crystal & symmetry & theory & density of electronic states g(E) within roughly 0.2 eV on either side of the Fermi level [states/eV per atom] \\
\hline
Ru4GaGe3 & R3 & DFT-r2SCAN & 0.448 \\